Crystal, Symmetry, System, Method, Remark, Defect formation enthalpy ΔH_f [eV]
tetragonal Cl2F2RbSc, "P4/mmm, No. 123", "neutral Rb-site vacancy (V(Rb)), 24-atom cell, from the pure elements", r2SCAN, -, 5.95
trigonal Au2Pt3, "P-3m1, No. 164", "neutral Pt-site vacancy (V(Pt)) (next to 6 Au and 6 Pt), 35-atom cell, Au-rich", r2SCAN, -, 1.18
InGa4NAs4, Cm, "neutral Ga vacancy (site 3 of 4), 30-atom cell, from the pure elements", GAM, doubtful: it includes the strain energy of another functional's geometry, 2.42
monoclinic CaRb2Se4Th, "P2/m, No. 10", "neutral Se-site vacancy (V(Se)) (next to 1 Ca and 2 Th), 32-atom cell, from the pure elements", PBEsol, -, 4.64
monoclinic Pt7Sr3Zn2, "C2/m, No. 12", "neutral Zn self-interstitial (Zn(i)), 48-atom cell, from the pure elements", PBEsol, -, 2.41
Al4As3Sb, P3m1, "neutral Al interstitial, 64-atom cell, from the pure elements", MACE-MPA-0+D3(BJ) (machine-learned potential), -, 1.74
tetragonal GaMnPd14, "P4/mmm, No. 123", "neutral N interstitial (N(i)), 32-atom cell, from the pure elements", HSE06, doubtful: it includes the strain energy of another functional's geometry, 2.13
triclinic CdHg6Te7, "P1, No. 1", "neutral Cd on the Hg site (Cd(Hg)) (site 4 of 6), 28-atom cell, from the pure elements", PET-OMat-S (machine-learned potential), -, -0.58
hexagonal N2SSbTi4, "P-6m2, No. 187", "neutral N-site vacancy (V(N)), 32-atom cell, from the pure elements", LDA, doubtful: it includes the strain energy of another functional's geometry, 4.99
CoPdO3, R-3, "neutral Co interstitial, 40-atom cell, from the pure elements", r2SCAN, -, 1.03
trigonal Mg5Pd, "P31m, No. 157", "neutral Mg on the Pd site (Mg(Pd)), 72-atom cell, Mg-rich", HSE06, doubtful: it includes the strain energy of another functional's geometry, 0.08
monoclinic Ag2CaCu9, "C2/m, No. 12", "neutral Cu-site vacancy (V(Cu)) (site 3 of 3), 36-atom cell, from the pure elements", HSE06, doubtful: it includes the strain energy of another functional's geometry, 0.86
cubic Ag3HfS4, "P-43m, No. 215", "neutral Hf-site vacancy (V(Hf)), 32-atom cell, from the pure elements", vdW-DF2, doubtful: it includes the strain energy of another functional's geometry, 6.35
orthorhombic Al4Cu2IrNi, "Cmm2, No. 35", "neutral Ir-site vacancy (V(Ir)), 32-atom cell, from the pure elements", HSE06, doubtful: it includes the strain energy of another functional's geometry, 3.41
La2Pt3IrSn4, C222, "neutral La vacancy, 30-atom cell, from the pure elements", r2SCAN, -, 4.24
RuPtNi2Al2, P4mm, "neutral Pt-on-Al antisite (8-fold site), 24-atom cell, from the pure elements", r2SCAN, -, 0.97
monoclinic NiSb4SnTi10, "C2, No. 5", "neutral Ti-site vacancy (V(Ti)) (6-fold site), 32-atom cell, from the pure elements", PET-OMat-S (machine-learned potential), -, 1.36
rhombohedral Ba2La2O12W2Zn, "R-3, No. 148", "neutral W self-interstitial (W(i)), 38-atom cell, from the pure elements", PBEsol, doubtful: the cell isn't fully relaxed, 5.36
trigonal Al2Co3Hf, "P-3m1, No. 164", "neutral Hf-site vacancy (V(Hf)), 36-atom cell, from the pure elements", HSE06, doubtful: it includes the strain energy of another functional's geometry, 3.60
monoclinic Cr5KS8, "C2/m, No. 12", "neutral S-site vacancy (V(S)) (site 2 of 4), 28-atom cell, from the pure elements", HSE06, not the ground state; doubtful: it includes the strain energy of another functional's geometry, 3.69
rhombohedral dicalcium nitride, "R-3m, No. 166", "neutral N-site vacancy (V(N)), 36-atom cell, N-rich", PBEsol, -, 2.56
orthorhombic Ga2InN6Sc3, "Amm2, No. 38", "neutral Sc-site vacancy (V(Sc)) (site 1 of 3), 24-atom cell, from the pure elements", OFR2, doubtful: it includes the strain energy of another functional's geometry, 8.98
orthorhombic TiNiSi, Pnma, "neutral Si-on-Ni antisite, 24-atom cell, from the pure elements", r2SCAN, -, 1.33
orthorhombic AlOZr3, "Cmcm, No. 63", "neutral Al-site vacancy (V(Al)), 30-atom cell, from the pure elements", MACE-MPA-0 (machine-learned potential), -, 2.55